Compound, Symmetry, Case, Method, Result
intermetallic Ti8MnWCo2, C2/m, -, DFT (PBEsol), DOS near E_F (about ±0.4 eV) 1.307 states/eV per atom
Cd2SnMg2Se5, I4mm, -, DFT (PBEsol), volume 22.5 Å3/atom
intermetallic TaRuCoAl, Pmmm, -, SOGGA, calculated VBM–CBM gap 0.00 eV
Y2C3N6, C2/m, "+2% uniaxial strain along [010], other dimensions held", DFT (r2SCAN), strain energy per atom 1.752 meV atom⁻¹; tension-positive uniaxial stress 2.587 GPa